Formula; Symmetry; System; Method; Remark; Result
HfTi3O8; Cm, monoclinic; neutral Ti_i, 36-atom cell; DD-RSH-CAM; -; "theoretical widest gap near the Fermi level 3.649 eV; theoretical gap between filled and empty levels 1.594 eV"
TaNb3C2; Pmn21, orthorhombic; (100)-oriented surface, 9.2 Å film; DFT-PBEsol; -; work function 3.52 eV
AsSe2; C2/m, monoclinic; 2D sheet, 3 layers; vdW-DF2; -; hole mass (harmonic mean over directions) 0.300 m_e
Zr3GeSi; Cmmm, orthorhombic; -; DFT-PBEsol; -; formation energy -0.93 eV per atom
RuRh3; P63/mmc; (0001) surface, 8.6 Å film; HISS; -; theoretical band gap 0.00 eV
chalcopyrite silver aluminum telluride; -; Fe_Al, 1 in 8; DFT-PBEsol; -; substitution energy 1.92 eV
niobium pentoxide (Nb2O5); P-1, triclinic; Sn_Nb, 1 in 8; SOGGA11; -; "net spin moment of the cell 1 μB; largest spin moment on one atom 0.642 μB"
Hf2TaNbGe2; Immm; -; rev-vdW-DF2; doubtful: it includes the strain energy of another functional's geometry; formation energy -0.57 eV per atom